HSE predicts that K2BaIrO4 (I-4m2) (+2% (001) biaxial strain, out-of-plane dimension fixed) has a magnetization M of 0.00 μB per atom.
r²SCAN gives orthorhombic Bi2Se3 (Pnma) (+0.75% uniaxial strain along [010]) a direction-averaged hole mass mh (harmonic mean) of 0.554 m_0, an elastic strain energy of 0.293 meV/atom and a uniaxial normal stress (compression negative) of 0.445 GPa. In the lab, unstrained Bi2Se3 (R-3m) shows a hole mass of 0.125 m_e.
PBEsol+DMFT predicts that V5MnFe4 (P4/mmm) has a largest screened d-shell local moment in the paramagnetic phase of 0.760 Bohr magnetons, a largest instantaneous d-shell magnetic moment of 1.879 Bohr magnetons and a quasi-particle mass in units of the bare band mass of 1.807.
GGA-PBEsol gives Ti3Ru (Fm-3m) (under an applied pressure of 2.5 GPa) a magnetization M of 0.00 μB per atom.
MS-PBEl gives L12-ordered CoPt3 (ε_[001] = +1%, uniaxial) a calculated electronic band gap of 0.00 eV.
r²SCAN predicts that Be2Si2SbAs3 (C2) has a calculated electronic band gap of 1.08 eV.
AM05 gives LaB4C4 (P-6m2) (biaxial ε∥ = -1.2%, (0001) plane) a calculated electronic band gap of 0.00 eV.
GGA-PBEsol predicts that Ti2NbCrC3 (Cm) has an atomic volume of 11.0 Å3/atom.
LAK gives HfTa2SiC4 (P3m1) a heat of formation of -0.12 eV/atom.
r²SCAN+D3(BJ) gives TaMo3Se7Te (P3m1) an electronic density of states near the Fermi level (within about 0.4 eV) of 0.225 states/eV per atom.
r²SCAN gives MgZnLa2Al2 (Immm) a K0 of 47 GPa.
r²SCAN predicts that V5RhGa2 (P-4m2) has an electronic density of states near the Fermi level (within about 0.2 eV) of 0.556 states/eV per atom.
GGA-PBEsol predicts that In3VO7 (R3m) (biaxial ε∥ = +2%, (0001) plane) has an elastic strain energy of 2.529 meV/atom and an average of the two in-plane principal stresses (tension taken as positive) of 1.530 GPa.
r²SCAN-L gives LaHfP2 (R-3m) an electronic density of states near the Fermi level (within about 0.2 eV) of 0.370 states/eV per atom and a Fermi-surface average of vF of 6.356 10⁵ m/s.
r²SCAN predicts that 2H-strontium nickelate (biaxial ε∥ = +0.8%, (11-20) plane) has an atomic volume of 12.0 Å3/atom.
GGA-PBEsol gives NiCo4Pd (P3m1) (same cell size and shape as PtCo4Pd) a calculated electronic band gap of 0.00 eV.
GGA-PBEsol predicts that SrPbSnO4 (Cmcm) has an atomic volume of 14.9 Å3/atom.
r²SCAN predicts that Pb3Ag2Zn2P4 (P-3m1) (same cell size and shape as Ca3Ag2Zn2P4) has an electronic density of states near the Fermi level (within about 0.4 eV) of 0.106 states/eV per atom.
GGA-PBEsol predicts that Ba2OsP2 (I4/mmm) has a magnetization M of 0.05 μB per atom.
MACE-MPA-0 (machine-learned potential) gives CrAg3Se4 (P-43m) a heat of formation of -0.18 eV/atom.
DFT-LDA predicts that TaMoCo5Ni (P4/mmm) has a magnetization M of 0.00 μB per atom.
r²SCAN predicts that LaNi (Cmcm) (biaxial ε∥ = -2%, (001) plane) has a calculated electronic band gap of 0.00 eV. In the lab, unstrained LaNi (Cmcm) shows a band gap of 0 eV (a metal, no gap).
vdW-DF gives Cs3NbO4 (Imm2) (+0.75% biaxial strain in the (001) plane) (remark: doubtful) a direction-averaged hole mass mh (harmonic mean) of 6.668 m_0.
rVV10 gives CaH2Te2 (P-3m1) a conduction-band effective mass of 0.50 m_0.
evGW@r²SCAN gives HfO2 (hafnium oxide) (Pbcn) a calculated electronic band gap of 7.31 eV. When HfO2 (phase not stated) is measured, the band gap is 5.6 eV.
r²SCAN predicts that ordered GaP0.2As0.8 (Imm2) (biaxial ε∥ = +1.5%, (001) plane) has a unit cell dimension a of 4.038 angstrom, a cell parameter along the b axis of 20.18 angstrom, a c-axis length of 5.544 angstrom, a mass per unit volume of 4.994 g/cm^3, a mean distance to the closest neighbouring atom of 2.430 angstrom and a shortest P–neighbor distance in the first coordination shell of 2.380 angstrom.
PET-MAD-S 1.6 (machine-learned potential) gives BaCrO4 (barium chromate) (I41/a) (-1.5% [100] uniaxial strain, lateral dimensions fixed) an elastic strain energy of 1.129 meV/atom and a uniaxial normal stress (compression negative) of -1.562 GPa.
GGA-PBEsol gives CoNi5 (P-62m) (+2% (0001) biaxial strain, out-of-plane dimension fixed) a magnetization M of 0.83 μB per atom.
r²SCAN+rVV10 predicts that Si2H7NS (Cc) (+1.5% biaxial strain in the (001) plane) has an atomic volume of 12.2 Å3/atom.
r²SCAN predicts that WCrNi6 (Pmm2) (ε_[010] = +1%, uniaxial) has a magnetization M of 0.00 μB per atom.
TASK gives Nb7Pb (I4/mmm) a R at 589 nm of 61.84 %, a refractive index at 589 nm of 2.893, an optical constant k at λ = 589 nm of 3.895, a refractive index at 193 nm of 1.237 and an optical constant k at λ = 193 nm of 2.881.
HSE predicts that CaPb2Br6 (R-3m) has a conduction-band effective mass of 0.44 m_0.